Computed values

formula; space group; case; method; remark; result
cleavage of the Si–Si bond in the Si cluster model Si(SiH3)(OH)2-SiH3 by aqueous F⁻; -; 1 M etchant, 3 more waters treated explicitly, associative channel; ωB97M-V/SMD//B3LYP-D4; this method missed its lab check; "electronic energy of the reactant complex relative to the separated reactants -57.6 kJ/mol; electronic energy of the first transition state relative to the separated reactants (Si-F forms) -33.8 kJ/mol; electronic energy of the first intermediate relative to the separated reactants (adduct) -48.0 kJ/mol; electronic energy of the second transition state relative to the separated reactants (Si-Si breaks) -26.7 kJ/mol; electronic energy of the second intermediate relative to the separated reactants (with the bond broken and a new group on the center) -42.8 kJ/mol; electronic energy of the third transition state relative to the separated reactants (H transfer) -33.3 kJ/mol"
TaNiGe; No. 62; r2SCAN-relaxed structure, b < a < c; r²SCAN + SOC; -; ballistic conductance per area (across the (111) plane) 0.365 ×10¹⁵ S/m²
hydroxylated monoclinic HfO2(-111) surface (2.3 terminal OH/nm², 2.3 bridging OH/nm²); -; "surface Hf atom (bonded to 6 O, and to N of the adsorbate; 1.5 Å below the adsorbate-free surface's top heavy atom) beside intact adsorbed SiMe3(NMe2), at a coverage of 0.76/nm²"; PBEsol ΔSCF on r²SCAN+rVV10 geometries; "its lab check passed, but had no case like this; its calibration, in a metal, may not carry over; less sure for a transition metal in a compound"; core-level Hf 4f7/2 binding energy (from the vacuum level of the adsorbate-free surface, calibrated to one measured line) 21.16 eV
an O vacancy in amorphous In-Zn oxide (In:Zn = 1:1); -; 162-atom sample no. 4; HISS + transition-state theory with r²SCAN prefactors; "a learned potential made the glass; not checked against measurements; the highest saddle's energy is only estimated"; "log10 of the defect's diffusivity in cm²/s (charge +2, at 100 °C) -23.4; log10 of the defect's diffusivity in cm²/s (charge +2, at 200 °C) -18.7; log10 of the defect's diffusivity in cm²/s (charge +2, at 300 °C) -15.6; log10 of the defect's diffusivity in cm²/s (charge +2, at 400 °C) -13.5"
non-crystalline In–Ga–Zn oxide with [In]:[Ga]:[Zn] = 4:2:3; -; "Zn atom (bonded to 4 O; 2.46 Å from the defect) at interstitial H (charge +1; as a hydroxyl; nearest metals Zn at 2.4 Å, Zn at 2.5 Å, Ga at 2.6 Å, In at 2.7 Å and In at 2.8 Å)"; LAK on r²SCAN geometries; "such values missed their lab check; a learned potential made the glass"; quadrupole coupling C_Q of ⁶⁷Zn 22.9 MHz
gas-phase transition state leading from RuCl2(CO)2 and NH3 to the oxidative-addition product RuH(NH2)Cl2(CO)2; -; on the singlet potential energy surface; ωB97X-D3(BJ); -; "magnitude of the imaginary frequency 890 cm-1; total Hirshfeld charge on the first reactant's atoms -0.06 e"
the aqueous conversion of [Cu(C3H4N2)(OH)(H2O)3]⁺ (square pyramidal, doublet, ligand bound by 1 ring N, protonated at ring N) to [Cu(C3H4N2)(OH)(H2O)4]⁺ (octahedral, doublet, ligand bound by 1 ring N, protonated at ring N); -; "balanced by liquid water; ligand, in any protonation state: imidazole"; ωB97M-V/SMD//B3LYP-D4 with no outer waters; not checked against measurements; standard Gibbs energy change at 25 °C 4.5 kJ/mol
SiH2Cl* → SiH2* + Cl* on Mo(321); -; -; rev-vdW-DF2; further bonds break past the saddle; "Si-Cl distance in the transition state (breaking bond) 2.64 Å; magnitude of the transition state's imaginary frequency (rigid slab) 113 cm-1; net Bader charge on the adsorbate in the transition state -0.93 e; zero-point correction to the forward barrier -0.04 eV"
wurtzite Al0.75Sc0.25N doped with 12.5% La on the cation sites; -; cell and ions relaxed to zero stress, single Al30Sc12La6N48 SQS cell; r²SCAN+rVV10; -; "mean Born effective charge of N (perpendicular to c) -2.91 e; mean Born effective charge of N (along c) -3.05 e"
amorphous SiO2 with 4.1 OH per nm²; -; etch step (*O)3SiF + H2O(g) + H2O(g) → (*O)2SiF(OH) + *OH + H2O(g) (H2O breaking the Si-O back bond, with a second H2O as the proton's relay), at the Si that starts bonded to F at 1.58, O at 1.60, O at 1.61 and O at 1.63 Å, whose 1.61 Å bond breaks, 1.45 nm² cell; HSE06-D3(BJ)//r²SCAN+rVV10; "one patch of a glass that a learned potential made; one site of one small amorphous model; the reference surface relaxed to a lower form; the surface is metastable, as it has a lower form"; "theoretical gap of the thin slab with its surface states (before the step) 7.32 eV; highest occupied level of the slab (before the step, relative to vacuum) -9.17 eV; lowest unoccupied level of the slab (before the step, relative to vacuum) -1.84 eV"
reaction 2 NiAl(s) + Al(C2H5)3(g) → Ni2Al3(s) + 9/4 C(s) + 15/4 CH4(g); -; -; rev-vdW-DF2; this method missed its lab check, putting depositions too far uphill; "electronic reaction energy -2.68 eV; reaction free energy with each gas at 1 bar (200 °C) -4.12 eV; reaction free energy with each gas at 1 bar (300 °C) -4.39 eV; reaction free energy with each gas at 1 bar (400 °C) -4.65 eV"
bare Ru(0001) surface; -; "reaction RuO4 → RuO3* + O* at a full inhibitor layer of trimethylamine (bound by NMe3 → C3H8N* + ½ H2; 3.2 per nm²), supercell area of 1.57 nm²"; optB88-vdW//r²SCAN+rVV10; "not checked against measurements; from a constrained structure, not a true saddle"; "transition-state energy (relative to the separated reactants) -3.91 eV; shift of the transition-state energy by the inhibitor (inhibited less uninhibited surface, each at its best site) 0.65 eV"
bare W(110) surface; -; "reaction MoCl5 → MoCl5* (between the inhibitors) at a full inhibitor layer of C6H6 (bound by C6H6 → C6H5* + ½ H2; 2.7 per nm²), lateral cell area 1.48 nm², under 10 Pa of gas"; transition-state theory on optB88-vdW//r²SCAN+rVV10; "not checked against measurements; each molecule is taken to wait as the bound ion; from a constrained structure, not a true saddle; the adsorbed precursor is ionized, so this holds only at about one per cell; the inhibitors move aside, over an unknown barrier; the top may be a constrained point on the way into the layer; with estimated vibrations"; log10 of the rate constant of the reaction from the adsorbed state in s⁻¹ (400 °C) -0.7
InMe3 adsorbed on bare rutile TiO2(110); -; not dissociated, surface concentration 0.87E14 cm-2; HSE06-D3//r²SCAN+rVV10; "not checked against measurements; depends on the slab's thickness; at best metastable, as a reacted form is lower in r2SCAN+rVV10"; adsorption energy (negative if bound) -1.16 eV
polar orthorhombic ZrO2 (space group Pca2_1) with 3.12% of the cations replaced by Ca and 6.25% by Ta; -; cell and ions relaxed to zero stress, single Zr29Ta2CaO64 SQS cell; r²SCAN+rVV10; -; "effective coordination number of Ta 6.6; mean bond length of Ta 2.047 Å; effective coordination number of Zr 6.7; mean bond length of Zr 2.144 Å; effective coordination number of Ca 6.8; mean bond length of Ca 2.302 Å"
S at the coincidence interface of Cu(111) with Si-terminated 3C-SiC(111); -; substituting for Cu 1.2 Å from the interface plane, one solute atom per 0.72 nm², matched at 13:9 surface cells, rotated by 13.9°, SiC strained by -1.4% and -1.4%; DFT (r2SCAN); "not checked against measurements; an idealized interface, with no sites tried inside the SiC"; segregation energy from a substitutional site in bulk Cu (negative if bound) -1.38 eV
antiparallel two-layer stack with ZrSe2 below, SnSe2 above and atomic planes ordered AbC AcB from the bottom up; -; stacking order: bottom → top, anions: uppercase, in-plane lattices: strained to match; rev-vdW-DF2 with spin-orbit coupling; not checked against measurements; "valence band maximum relative to the vacuum above (at Γ) -5.621 eV; share of the valence band maximum on layer 1 from the bottom 98 %; share of the valence band maximum on layer 2 from the bottom 2 %; conduction band minimum relative to the vacuum above (at M) -5.409 eV; share of the conduction band minimum on layer 1 from the bottom 3 %; share of the conduction band minimum on layer 2 from the bottom 97 %"
wurtzite AlN doped with 16.7% Lu on the cation sites; -; cell and ions relaxed to zero stress, single Al40Lu8N48 SQS cell; DFT (r2SCAN); the same calculation in r2SCAN+rVV10 missed its lab check; "optical permittivity perpendicular to c 4.61; optical permittivity along c 4.79"
polar orthorhombic HfO2 (space group Pca2_1) with 3.12% of the cations replaced by Al and 3.12% by Ta; -; zero external stress, one special quasi-random Hf30AlTaO64 cell, domain-wall-free switching with interchange of the spacer and polar layers; DFT (r2SCAN); not checked against measurements; "switching barrier 40.8 meV per formula unit; energy of the reversed state relative to the start, with the dopants left in place -2.0 meV per formula unit; spontaneous polarization (half the charge switched along c) 49.4 μC/cm²"
La3Tl5; Cmcm; r2SCAN structure, axes b < a < c; hybrid DFT (HSE06); -; ballistic conductance per area (across the (111) plane) 0.235 ×10¹⁵ S/m²
near-interface V_N, Si3N4 on the polar faces of GaN; -; depth 1.2 Å in a-Si3N4 from interface 1 with the Ga face (0001) of GaN, site with 1 Ga and 2 Si neighbours; hybrid DFT (HSE06); "one site in one model; the glass itself may hold the carrier; this method missed its lab check"; "vertical level above valence band of GaN (charge +1 to 0) 3.62 eV; relaxation energy after the vertical transition (charge +1 to 0) 0.91 eV; vertical level above valence band of GaN (charge 0 to +1) 1.87 eV; relaxation energy after the vertical transition (charge 0 to +1) 0.85 eV; mass-weighted displacement ΔQ between the charge states (+1/0) 2.5 amu^½ Å"
SiI3OCH3* on Si-terminated NbSi2(10-12); -; -; rev-vdW-DF2; this method missed its lab check; "adsorption energy (negative if bound) -0.82 eV; formation energy (against CH4(g), H2O(g), SiH4(g), HI(g) and H2(g)) -2.58 eV"
InGaZnO4 (amorphous, low density, 5.53 g/cm³); -; "Zn atom (bonded to 4 O; 3.89 Å from the defect) at an O vacancy (charge 0; the missing O was bonded to 2 In and 1 Ga; nearest metals In at 1.9 Å, In at 2.0 Å, Ga at 2.9 Å, Zn at 3.9 Å and Zn at 4.0 Å)"; LAK on r²SCAN geometries; "such values missed their lab check; a learned potential made the glass"; quadrupole coupling C_Q of ⁶⁷Zn -7.2 MHz
atomic N adsorbed on Si(100)-(2×1), with one Cl on each dimer atom; -; coverage 0.85 per nm²; r²SCAN+rVV10; "not checked against measurements; the gap nearly closes, so it's sensitive to the cell and method; a bond of the surface opens"; "adsorption energy (negative if bound) -4.79 eV; adsorption energy (against half a free N2 molecule) 0.00 eV"
antipolar orthorhombic (Pbca) Hf0.5Zr0.5O2 with Al on 12.5% of the cation sites and F on 6.25% of the anion sites; -; stress-free, one quasi-random Hf14Zr14Al4O60F4 cell; HSE06 on r²SCAN+rVV10 geometries; not checked against measurements; theoretical band gap (counting any defect levels) 5.48 eV
amorphous Al2O3 film surface with an areal OH density of 7.2/nm²; -; reaction O-H* + BuCHCH2 → O-(BuCHCH2·H)* (BuCHCH2 = 1-hexene), lateral cell area 1.11 nm², under 10 Pa of gas; transition-state theory on r²SCAN+rVV10; "this method missed its lab check on sticking probabilities; one patch of a glass that a learned potential made; the slab has a lower form"; "Arrhenius activation energy of the reaction from the adsorbed state (250 °C) 1.36 eV; log10 of the prefactor of the reaction from the adsorbed state in s⁻¹ (250 °C) 10.5; log10 of the rate constant of the reaction from the adsorbed state in s⁻¹ (250 °C) -2.6; log10 of the reverse rate constant in s⁻¹ (250 °C) -2.1; log10 of the forward rate per site in s⁻¹, ignoring the reverse reaction (250 °C) -9.0"
triply O-backbonded Si dangling bond near the interface of nitrogen-incorporated SiO2 on Si(110); -; 6.1 Å into the a-SiO2 from interface 1; TASK; "one site in one model; shallow levels aren't counted"; stable charge across the gap of Si 0.00 e
wet chemical oxidation of the Si-Ge bond in SiGe (cluster model Si(GeH3)(OH)2-GeH3) by ClO⁻ in water; -; 3 additional explicit water molecules, 1 M etchant, stepwise oxidation; LC-ωPBE-D3(BJ)/SMD//B3LYP-D4; "this method missed its lab check; the vibrations don't confirm a saddle"; Gibbs energy of the first transition state relative to the separated reactants (Si-O forms, 25 °C) 47.3 kJ/mol
Pd2Si; No. 189; freestanding (10-10) thin film (t = 1.12 nm), 14 atomic layers thick, terminated on each side by Pd 0.34 Å above the next Si plane before relaxation, current in the [0001] direction at 300 K; RPBE on rescaled r²SCAN geometries; not checked against measurements; "ballistic conductance per width 5.30 G₀/nm; ballistic conductance per cross-sectional area 0.361 ×10¹⁵ S/m²; ratio to the bulk's ballistic conductance per area 0.760; ratio to the bulk's conductivity (at the same constant relaxation time) 0.527"
bare NiSi(010), in the setting Pnma, whose b is the shortest axis; -; reacted AsH3 (split into AsH (on Ni and Si) and 2 × H (on Si)), coverage 0.89 per nm²; r²SCAN on r²SCAN+rVV10 geometries; "the thin slab distorts; the surface is metastable, as it has a lower form; other products may be lower"; work function with the adsorbate 4.67 eV
reaction Al(Cp)* → Al* + (Cp)* on Al/Ir-terminated IrAl(110); -; -; rev-vdW-DF2; this method puts whole depositions too far uphill; reaction energy (each species adsorbed separately) 0.46 eV
Ti; P63/mmc; B migration by the interstitial mechanism; DFT (r2SCAN); this method missed its lab check on diffusivities; "migration barrier for diffusion in three dimensions (without zero-point energy) 1.43 eV; migration barrier for diffusion in three dimensions (with zero-point energy) 1.39 eV"